First-principles data

RPBE//rev-vdW-DF2 predicts that the reaction HCOOH* → HCO* + OH* on Ru(0001) precovered with 5.9 CH3 per nm² (1.02 nm² cell) (remark: any barrier to entering the layer is left out) has a transition-state energy relative to the gas-phase reactant of 0.62 eV.
rev-vdW-DF2 gives the loss of one H atom from adsorbed Mo(CH₂CHCH₂)₄ to the Mo(110) surface, leaving Mo(CH₂CHCH₂)₃(CH₂CHCH)* and H*, at a hydrogen precoverage of 11.4 atoms per nm² (supercell area of 1.75 nm²) (remark: this method missed its lab check on clean surfaces' barriers; any barrier to entering the layer is left out) a transition-state energy relative to the gas-phase reactant of -1.21 eV.
r²SCAN+rVV10//rev-vdW-DF2 predicts that *RhF₆ → *RhF₅ + *F on CO*-precovered Rh(111), 7.9 CO* nm⁻² (supercell area of 1.01 nm²) (remark: the same calculation in rev-vdW-DF2 missed its lab check on clean surfaces' barriers; the energy of spin polarization is rev-vdW-DF2's; any barrier to entering the layer is left out; the slab's lower magnetic state isn't used) has a transition-state energy relative to the gas-phase reactant of -3.15 eV.
optB88-vdW//rev-vdW-DF2 predicts that the elementary step *CH₃OH → *CH₂OH + *H on Ir(111) in the presence of 1.9 adsorbed MeCp per nm² (supercell area of 1.61 nm²) (remark: the same calculation in rev-vdW-DF2 missed its lab check on clean surfaces' barriers; any barrier to entering the layer is left out) has a transition-state energy relative to the gas-phase reactant of 0.26 eV.